First-principles data

With r²SCAN, we obtain for barium substituting for lanthanum (next to 2 Ge and 1 In) in lanthanum indium germanide (La$_4$InGe) (#11) (1 in 16) a density of states N(E) averaged over approximately E$_F$ ± 0.4 eV of 1.016 states/eV per atom.
With HSE06, we obtain for a (111)-oriented slab of CmPd$_3$ (about 7 Å thick) (remark: not the ground state) a calculated energy gap of 0.00 eV.
Calculations on strontium lead oxide (SrPbO$_2$) (#123) with RPA@r²SCAN yield a ΔH$_{mix}$ relative to SrO (Fm$\bar{3}$m) and PbO (Fm$\bar{3}$m) of -42.70 meV atom⁻¹.
With r²SCAN, we obtain for a (101)-oriented surface of Y$_3$RuAu$_2$ intermetallic (#123) (9.9 Å film) a density of states N(E) averaged over approximately E$_F$ ± 0.2 eV of 0.663 states/eV per atom.
With r²SCAN, we obtain for zinc substituting for silver in Ag$_2$CdS$_2$Se$_2$Si (#5) (1 in 8) a calculated widest gap in the density of states around E$_F$ of 0.988 eV and a calculated electronic gap between occupied and empty levels of 0.000 eV.
Calculations on C$_2$Hf$_3$S$_2$Sc (#156) with PBEsol (remark: without LO-TO splitting) yield a maximum zone-center phonon frequency (no LO-TO splitting) of 600 cm⁻¹.
Calculations on a neutral missing sulfur atom (site 3 of 3) in Cd$_3$Hg$_3$S$_5$Te (#8) (36-atom cell) with HSE06 yield a calculated widest gap in the density of states around E$_F$ of 1.662 eV and a calculated electronic gap between occupied and empty levels of 1.662 eV.
Calculations on palladium indium germanide (Pd$_7$InGe$_2$) (#139) with PET-OMAD-S (machine-learned potential) (remark: without LO-TO splitting) yield a maximum zone-center phonon frequency (no LO-TO splitting) of 245 cm⁻¹.
Calculations on gallium substituting for tin in SrCaPd$_4$Sn$_2$ intermetallic (#187) (1 in 8) with SevenNet-l3i5 (machine-learned potential) yield a substitution energy E$_{sub}$ of 0.13 eV.
Calculations on a neutral O interstitial in BaCa2Zn2Ga2 (R-3m) (28-atom cell, from the pure elements) with MACE-MPA-0 (machine-learned potential) yield a ΔE$_f$ of -5.02 eV.
Calculations on the (10-10) surface of DyAgSn (P63mc) (4.1 Å film) with PBEsol yield a WF of 4.12 eV.
With r²SCAN, we obtain for indium substituting for zinc (next to 5 Ir, 1 Sr and 4 Zn) in SrIr$_5$Zn$_7$ intermetallic (#5) (1 in 14) a unit-cell parameter a of 10.44 Å, a b lattice parameter of 8.601 Å, a c-axis lattice parameter of 5.512 Å, a mean dopant–neighbour distance over the 10 closest atoms of 2.839 Å and an atomic volume change ΔΩ/Ω$_0$ of 1.508 %.
With r²SCAN, we obtain for Pb4O2SBr2 (C2/m) a harmonic mean of the directional hole effective masses of 1.266 m0.
With LDA, we obtain for the (001) surface of Cs2TlVSe4 (I-42m) (11.5 Å film) (remark: doubtful: it includes the strain energy of another functional's geometry) a specific surface energy of 0.26 J/m².
Calculations on phosphorus substituting for sulfur (site 1 of 2) in Cd$_5$S$_3$Se$_2$ (#71) (1 in 9) with r²SCAN yield a unit-cell parameter a of 3.912 Å, a b lattice parameter of 5.566 Å, a c-axis lattice parameter of 19.62 Å, a mean dopant–neighbour distance over the 6 closest atoms of 2.695 Å and an atomic volume change ΔΩ/Ω$_0$ of 0.066 %.
Calculations on Ag$_2$BrCl (#122) with M08-SO yield a calculated widest gap in the density of states around E$_F$ of 4.864 eV and a calculated electronic gap between occupied and empty levels of 4.864 eV.
With mBEEF, we obtain for a two-dimensional crystal of S$_2$Se$_3$TeZr$_3$ (#8) (2 layers) a calculated lowest direct bandgap of 0.407 eV.
Calculations on a (001)-oriented surface of Co$_4$Ni intermetallic (#12) (10.5 Å film) with MACE-MPA-0 (machine-learned potential) yield a specific surface energy of 2.71 J/m².
With revTPSS, we obtain for Ga$_2$O$_8$PV (#81) (remark: doubtful) a harmonic mean of the directional hole effective masses of 8.225 m0.
With PBEsol, we obtain for a neutral silver-on-molybdenum antisite defect (site 3 of 3) in Mo$_7$Ag intermetallic (#123) (32-atom cell) a density of states N(E) averaged over approximately E$_F$ ± 0.4 eV of 0.846 states/eV per atom.
With PBEsol, we obtain for a (11$\bar{2}$0)-oriented surface of CoNi$_4$Cu$_3$ intermetallic (#156) (4.9 Å film) a WF of 4.58 eV.
With HSEsol, we obtain for tin substituting for phosphorus (8-fold site) in monoclinic P$_2$W (1 in 24) a density of states N(E) averaged over approximately E$_F$ ± 0.4 eV of 0.239 states/eV per atom.
Calculations on the (010) surface of In3GaPSb3 (Cm) (6.6 Å film) with PBEsol yield a specific surface energy of 0.51 J/m².
With HSE06, we obtain for a (100)-oriented surface of InGa$_4$Al intermetallic (#12) (10.2 Å film) (remark: doubtful) a density of states N(E) averaged over approximately E$_F$ ± 0.2 eV of 0.328 states/eV per atom.